Within DFT (PBEsol), Fe (Im-3m) (tensile loading in the [110] direction, uniaxial stress state) is found to have a d(Fe–Fe) (most elongated Fe–Fe bond, tensile strain ε = 0%) of 2.415 Å, a d(Fe–Fe) (most elongated Fe–Fe bond, tensile strain ε = 1%) of 2.427 Å, a d(Fe–Fe) (most elongated Fe–Fe bond, tensile strain ε = 2.5%) of 2.446 Å, a d(Fe–Fe) (most elongated Fe–Fe bond, tensile strain ε = 5%) of 2.481 Å, a d(Fe–Fe) (most elongated Fe–Fe bond, tensile strain ε = 7.5%) of 2.517 Å and a d(Fe–Fe) (most elongated Fe–Fe bond, tensile strain ε = 10%) of 2.553 Å.